Simulation summary

r2SCAN+rVV10 gives the band of the O-H stretch of hydrogen-bonded OH bonded to Si (the higher in wavenumber of 2 such; one mode per cell) at the reacting site before the step O-H* + SiH3(NiPr2) → O-SiH3* + HNiPr2 on amorphous SiO2 with 4.1 OH per nm² (1.5 nm² cell) (remark: one small patch, and a learned potential made the glass) a d_avg of the bonds involved in the stretching mode of 0.972 Å, a Cartesian IFC between the bonded atoms in the bond direction of 44.3 eV/Å² and a H···O hydrogen-bond length of 1.89 Å.
r2SCAN+rVV10 gives the band of the Si-C stretch of CH3 bonded to Si (mixed with the motion of the slab's own bonds; 9 modes per cell) on CH3-functionalized Si(111) surface with one group bonded to each top-layer Si (1.2 nm² cell) a d_avg of the bonds involved in the stretching mode of 1.906 Å, a Cartesian IFC between the bonded atoms in the bond direction of 12.1 eV/Å² and a relative contribution of the named vibration to the band of 76 %.